Task: estimate the r²SCAN on r²SCAN+rVV10 geometries result for an O atom (bonded to C and Ti, and to Al of the surface; one of 3 alike) of intact adsorbed Ti(OMe)4 on clean (0001) face of Al2O3 in the alpha phase (coverage 0.73 × 10¹⁴ cm⁻²).
Answer: ground-state partial charge on O from Bader analysis -1.29 e, q_Bader(O) with the core hole (hole charge included) -0.77 e, increase in the adsorbate's Bader electron population with the core hole (an overestimate of the charge transfer) 0.19 and initial-state O 1s CLS range over like atoms (max − min) 0.05 eV

Task: estimate the rev-vdW-DF2//r²SCAN+rVV10 result for the etch step (*Si)2(*SiCl)SiCl → the surface without it + SiCl2(g) (SiCl2 leaving, with its neighbour's Cl; doped with P; P in place of a subsurface Si, two bonds from the site) on Cl/Si(100)-(2×1) with Cl-Si-Si-Cl dimers (periodic slab with a lateral area of 1.18 nm²) (remark: r2SCAN+rVV10 missed its lab check on barriers; a state is metallic, and so sensitive to the k-mesh; for the first to leave a perfect terrace; for very heavy doping, and the dopant's effect is uncertain by about 0.1 eV; the products lie above the transition state; the saddle covers only part of the step).
Answer: energy barrier 3.38 eV and overall energy barrier (largest increase from any state to a subsequent one, including desorption) 4.30 eV

Q: What does PBEsol give for the band of the bend of HfH bonded to two Cl and two O (mixed with the motion of the slab's own bonds; Si-O stretch of OH bonded to Hf and Si; one mode per cell) at the reacting site after the step O-HfCl3* + H2 → O-HfHCl2* + HCl (earlier: HfCl4 binds at O-H and loses Cl as HCl) on α-cristobalite SiO2(101) with 4.9 single silanols per nm² (1.6 nm² cell) (remark: not checked against measurements; the product may have lower forms; less sure, as it couples to atoms that were held)?
A: The integrated IR absorption intensity per cell, polarised along the surface normal is 130 km/mol.

Task: estimate the PBEsol + a Boltzmann size-effect model result for hexagonal Laves phase YOs2 (monocrystalline with (10-11) top facet, current flow along [-12-10], zero surface specularity) (remark: not checked against measurements; its bulk resistivity comes from a calculation that missed its lab check; the phonons aren't converged; the lattice has imaginary phonons at 295 K in one or more functionals; the mean free path is too short for Boltzmann transport to be reliable).
Answer: thin-film resistivity at 295 K and 5 nm thickness 99.2 μΩ·cm, thin-film resistivity at 295 K and 10 nm thickness 92.5 μΩ·cm and thin-film resistivity at 295 K and 20 nm thickness 89.3 μΩ·cm

Task: estimate the HSE06 result for Ca on Ga's site next to Cl on O's site in β-Ga2O3 (C2/m) (charge +1, spin 1/2, on the O site with 3 Ga at a mean 1.91 Å and the Ga site with 6 O at a mean 2.00 Å, about C1 symmetry, nucleus: Ga with 4 O at 1.81 to 1.91 Å, 1.91 Å from the atom with the most spin) (remark: the isotropic part lacks core polarization).
Answer: ⁶⁹Ga isotropic hyperfine coupling -80.4 MHz and ⁶⁹Ga anisotropic hyperfine parameter b (A∥ = a + 2b) 2.18 MHz

Task: estimate the DD-RSH-CAM result for K on Ga's site in CuAu-ordered GaAlAs2 (P-4m2) (an ordered alloy) (remark: a charge may not be stable).
Answer: (0/-) level relative to the valence band maximum 0.86 eV, (0/-) level's depth below the conduction band minimum 1.15 eV, (-/2-) level relative to the valence band maximum 1.01 eV and (-/2-) level's depth below the conduction band minimum 1.00 eV

Task: estimate the rev-vdW-DF2 result for the reaction cyclo[C(CHO)CHCHCHCH]* → cyclo[C(CO)CHCHCHCH]* + H* on Pt(111) (remark: this method missed its lab check).
Answer: barrier height from the adsorbed reactant to the transition state 0.53 eV

Task: estimate the PBE0-D3(BJ) on r²SCAN+rVV10 geometries result for one Kr atom in hydrogenated amorphous silicon, with 10% H (modelled as H12Si108) (at one cell's bottleneck, in a ring of 11 Si atoms, centred 0.69 Å from the nearest atom of the undisturbed glass, closest contact Kr to H 2.38 Å) (remark: not checked against measurements; a learned potential made the glass).
Answer: permeation activation energy EP (maximum along the most favorable pathway through the glass, measured from the free gas) 3.36 eV and diffusion barrier (highest point on the lowest-barrier path through the glass, relative to the lowest-energy site) 2.68 eV